Within GGA-PBEsol, In2AlP2As (space group P-3m1) is found to have a C$_{33}$ of 124.3 GPa, a C$_{44}$ of 47.05 GPa, a Poisson's ratio from the Hill-averaged bulk and shear moduli of 0.314, a speed of sound (longitudinal, polycrystalline) of 4.926 km s⁻¹, a transverse elastic wave velocity in the polycrystal of 2.566 km s⁻¹ and a θ$_{D}$^el of 317.2 K. Within PBEsol0, Al2 Ga2 In1 Sb5 (space group I-4m2, no. 119) is found to have a C$_{33}$ of 88.58 GPa, a C$_{44}$ of 41.07 GPa, a Poisson's ratio from the Hill-averaged bulk and shear moduli of 0.262, an empirical Vickers hardness estimate of 4.919 GPa, a speed of sound (longitudinal, polycrystalline) of 4.412 km s⁻¹ and a transverse elastic wave velocity in the polycrystal of 2.506 km s⁻¹. Au2AgZn (space group P4/mmm) was studied in GGA-PBEsol, where its C$_{33}$ equals 152.2 GPa, its C$_{44}$ equals 57.02 GPa, its Poisson's ratio from the Hill-averaged bulk and shear moduli equals 0.418, its speed of sound (longitudinal, polycrystalline) equals 3.477 km s⁻¹, its transverse elastic wave velocity in the polycrystal equals 1.307 km s⁻¹ and its θ$_{D}$^el equals 175.1 K. Within r²SCAN, As1 Hf1 Ni1 (space group P6$_{3}$/mmc, no. 194) is found to have a C$_{33}$ of 221.8 GPa, a C$_{44}$ of 84.50 GPa, a Poisson's ratio from the Hill-averaged bulk and shear moduli of 0.307, a speed of sound (longitudinal, polycrystalline) of 4.957 km s⁻¹, a transverse elastic wave velocity in the polycrystal of 2.616 km s⁻¹ and a θ$_{D}$^el of 348.6 K. Within GGA-PBEsol, InB3Sb2As2 (space group R3m) is found to have a C$_{33}$ of 196.1 GPa, a C$_{44}$ of 32.35 GPa, a Poisson's ratio from the Hill-averaged bulk and shear moduli of 0.289, an empirical Vickers hardness estimate of 6.331 GPa, a speed of sound (longitudinal, polycrystalline) of 4.884 km s⁻¹ and a transverse elastic wave velocity in the polycrystal of 2.658 km s⁻¹. Cu1 Sb2 Te2 Tl3 (space group P-4m2, no. 115) was studied in GGA-PBEsol, where its C$_{33}$ equals 51.78 GPa, its C$_{44}$ equals 20.49 GPa, its Poisson's ratio from the Hill-averaged bulk and shear moduli equals 0.336, its speed of sound (longitudinal, polycrystalline) equals 2.883 km s⁻¹, its transverse elastic wave velocity in the polycrystal equals 1.434 km s⁻¹ and its θ$_{D}$^el equals 148.4 K. Ga3 Pt1 Sc2 (space group P3m1, no. 156) was studied in HSE, where its C$_{33}$ equals 100.3 GPa, its C$_{44}$ equals 65.32 GPa, its Poisson's ratio from the Hill-averaged bulk and shear moduli equals 0.292, its speed of sound (longitudinal, polycrystalline) equals 4.614 km s⁻¹, its transverse elastic wave velocity in the polycrystal equals 2.501 km s⁻¹ and its θ$_{D}$^el equals 316.7 K. BaV2As2O11 (space group R-3m) was studied in GGA-PBEsol, where its C$_{33}$ equals 93.58 GPa, its C$_{44}$ equals 43.78 GPa, its Poisson's ratio from the Hill-averaged bulk and shear moduli equals 0.258, its speed of sound (longitudinal, polycrystalline) equals 5.962 km s⁻¹, its transverse elastic wave velocity in the polycrystal equals 3.405 km s⁻¹ and its θ$_{D}$^el equals 466.8 K. Within HSE, Al3 Ru1 Ta2 (space group R-3m, no. 166) is found to have a C$_{33}$ of 373.9 GPa, a C$_{44}$ of 130.0 GPa, a Poisson's ratio from the Hill-averaged bulk and shear moduli of 0.260, a speed of sound (longitudinal, polycrystalline) of 5.938 km s⁻¹, a transverse elastic wave velocity in the polycrystal of 3.384 km s⁻¹ and a θ$_{D}$^el of 451.8 K. Within GGA-PBEsol, Ag1 Al3 Si2 Zr3 (space group P-62m, no. 189) is found to have a C$_{33}$ of 188.4 GPa, a C$_{44}$ of 88.32 GPa, a Poisson's ratio from the Hill-averaged bulk and shear moduli of 0.322, a speed of sound (longitudinal, polycrystalline) of 6.011 km s⁻¹, a transverse elastic wave velocity in the polycrystal of 3.083 km s⁻¹ and a θ$_{D}$^el of 399.6 K. Hf2 S3 Te1 (space group P3m1, no. 156) was studied in rVV10, where its C$_{33}$ equals 42.64 GPa, its C$_{44}$ equals 9.76 GPa and its Poisson's ratio from the Hill-averaged bulk and shear moduli equals 0.245. Within GGA-PBEsol, Br1 O3 Rb1 (space group R3m, no. 160) is found to have a C$_{33}$ of 24.71 GPa, a C$_{44}$ of 13.85 GPa, a Poisson's ratio from the Hill-averaged bulk and shear moduli of 0.229, a speed of sound (longitudinal, polycrystalline) of 3.066 km s⁻¹, a transverse elastic wave velocity in the polycrystal of 1.819 km s⁻¹ and a θ$_{D}$^el of 230.3 K. C4 Si2 Ta1 Ti5 (space group P3m1, no. 156) was studied in GGA-PBEsol, where its C$_{33}$ equals 379.8 GPa, its C$_{44}$ equals 171.1 GPa, its Poisson's ratio from the Hill-averaged bulk and shear moduli equals 0.215, its speed of sound (longitudinal, polycrystalline) equals 8.114 km s⁻¹, its transverse elastic wave velocity in the polycrystal equals 4.889 km s⁻¹ and its θ$_{D}$^el equals 705.7 K. Within GGA-PBEsol, Ir1 Ru4 Ti3 (space group R-3m, no. 166) is found to have a C$_{33}$ of 398.8 GPa, a C$_{44}$ of 92.68 GPa, a Poisson's ratio from the Hill-averaged bulk and shear moduli of 0.355, a speed of sound (longitudinal, polycrystalline) of 5.749 km s⁻¹, a transverse elastic wave velocity in the polycrystal of 2.729 km s⁻¹ and a θ$_{D}$^el of 378.5 K. Ga1 Ru1 Zn2 (space group P6$_{3}$/mmc, no. 194) was studied in GGA-PBEsol, where its C$_{33}$ equals 201.1 GPa, its C$_{44}$ equals 32.39 GPa, its Poisson's ratio from the Hill-averaged bulk and shear moduli equals 0.350, its speed of sound (longitudinal, polycrystalline) equals 4.841 km s⁻¹, its transverse elastic wave velocity in the polycrystal equals 2.323 km s⁻¹ and its θ$_{D}$^el equals 315.6 K. Al2 C4 Mo1 Ti5 (space group P3m1, no. 156) was studied in GGA-PBEsol, where its C$_{33}$ equals 324.1 GPa, its C$_{44}$ equals 141.4 GPa, its Poisson's ratio from the Hill-averaged bulk and shear moduli equals 0.190, its speed of sound (longitudinal, polycrystalline) equals 8.627 km s⁻¹, its transverse elastic wave velocity in the polycrystal equals 5.337 km s⁻¹ and its θ$_{D}$^el equals 759.5 K.